Calculated properties

Crystal  Space group  System  Theory  Result
MgCN2  P63/mmc  (11-20) surface, 8.1 Å film  HSE  mean distance to the nearest neighbour 1.442 Å; distance between the film's outermost nuclei 6.633 Å; shortest distance between two atoms 1.214 Å
Hf3Ti2In3(11-20)  P6_3/mcm, No. 193  8.2 Å thick layer  r²SCAN  mean distance to the nearest neighbour 2.832 Å; distance between the film's outermost nuclei 7.588 Å; shortest distance between two atoms 2.651 Å
HfPt2S6  R-3, No. 148  two-dimensional structure, layer count 3  HSE06+D3  mean distance to the nearest neighbour 2.403 Å; height between the outermost atoms 14.63 Å; mean spacing of the layers 5.938 Å
InGa3AlSb5(010)  Cm, No. 8  4.4 Å thick layer  HSE  mean distance to the nearest neighbour 2.632 Å; distance between the film's outermost nuclei 3.001 Å; shortest distance between two atoms 2.606 Å
Nb3Ru4Cu(100)  I4/mmm, No. 139  11.0 Å thick layer  r²SCAN  mean distance to the nearest neighbour 2.582 Å; distance between the film's outermost nuclei 9.039 Å; shortest distance between two atoms 2.457 Å
Ta4Nb5  P-3m1  (10-10) surface, 8.0 Å film  r²SCAN  mean distance to the nearest neighbour 2.678 Å; distance between the film's outermost nuclei 6.473 Å; shortest distance between two atoms 2.542 Å
MgRh2Si(001)  Cmcm, No. 63  17.5 Å thick layer  r²SCAN  mean distance to the nearest neighbour 2.440 Å; distance between the film's outermost nuclei 16.68 Å; shortest distance between two atoms 2.272 Å
ZnAl4As4Se  R3m  (11-20) surface, 8.0 Å film  HSE  mean distance to the nearest neighbour 2.414 Å; distance between the film's outermost nuclei 6.533 Å; shortest distance between two atoms 2.354 Å
In4AlN5(100)  I-4m2, No. 119  6.9 Å thick layer  HSE  mean distance to the nearest neighbour 2.025 Å; distance between the film's outermost nuclei 5.892 Å; shortest distance between two atoms 1.851 Å
Ag2SnSe3  Cmc21  (010) surface, 7.3 Å film  HSE  mean distance to the nearest neighbour 2.545 Å; distance between the film's outermost nuclei 5.262 Å; shortest distance between two atoms 2.493 Å
La2AsSe(001)  I4_1/amd, No. 141  12.1 Å thick layer  r²SCAN  mean distance to the nearest neighbour 3.001 Å; distance between the film's outermost nuclei 9.360 Å; shortest distance between two atoms 2.917 Å
ThCr2Si2-type LaCo2P2(101)  -  10.6 Å thick layer  GGA-PBEsol  mean distance to the nearest neighbour 2.321 Å; distance between the film's outermost nuclei 9.492 Å; shortest distance between two atoms 2.114 Å
NbVMo3(110)  Cmcm, No. 63  8.5 Å thick layer  r²SCAN  mean distance to the nearest neighbour 2.557 Å; distance between the film's outermost nuclei 7.651 Å; shortest distance between two atoms 2.446 Å
Pb4CdS3Se2(11-20)  R3m, No. 160  6.2 Å thick layer  HSE  mean distance to the nearest neighbour 2.631 Å; distance between the film's outermost nuclei 4.338 Å; shortest distance between two atoms 2.425 Å
Na2PtS2(010)  Immm, No. 71  6.6 Å thick layer  r²SCAN  mean distance to the nearest neighbour 2.489 Å; distance between the film's outermost nuclei 5.439 Å; shortest distance between two atoms 2.354 Å
Be3ZnO4(100)  I-42m, No. 121  8.0 Å thick layer  HSE  mean distance to the nearest neighbour 1.604 Å; distance between the film's outermost nuclei 7.760 Å; shortest distance between two atoms 1.466 Å
NpTe(110)  Pm-3m, No. 221  13.1 Å thick layer  GGA-PBEsol  mean distance to the nearest neighbour 3.150 Å; distance between the film's outermost nuclei 10.80 Å; shortest distance between two atoms 3.076 Å
NbMo3(0001)  R-3m, No. 166  3.7 Å thick layer  r²SCAN  mean distance to the nearest neighbour 2.461 Å; distance between the film's outermost nuclei 2.340 Å; shortest distance between two atoms 2.340 Å
MgY2CoO6  R-3  (11-20) surface, 8.1 Å film  r²SCAN  mean distance to the nearest neighbour 1.939 Å; distance between the film's outermost nuclei 7.451 Å; shortest distance between two atoms 1.739 Å
V2Al3(001)  P4_132, No. 213  10.0 Å thick layer  r²SCAN  mean distance to the nearest neighbour 2.547 Å; distance between the film's outermost nuclei 9.160 Å; shortest distance between two atoms 2.309 Å
PdGaAl(100)  I4mm, No. 107  8.3 Å thick layer  r²SCAN  mean distance to the nearest neighbour 2.569 Å; distance between the film's outermost nuclei 7.019 Å; shortest distance between two atoms 2.533 Å
VCoNi2Si5(100)  Imm2, No. 44  7.6 Å thick layer  r²SCAN  mean distance to the nearest neighbour 2.281 Å; distance between the film's outermost nuclei 5.922 Å; shortest distance between two atoms 2.177 Å
Ba2CaS3(100)  Immm, No. 71  6.4 Å thick layer  HSE  mean distance to the nearest neighbour 2.949 Å; distance between the film's outermost nuclei 4.374 Å; shortest distance between two atoms 2.755 Å
Zr5Ru4Cu(101)  P4/mmm, No. 123  12.6 Å thick layer  r²SCAN  mean distance to the nearest neighbour 2.711 Å; distance between the film's outermost nuclei 11.53 Å; shortest distance between two atoms 2.548 Å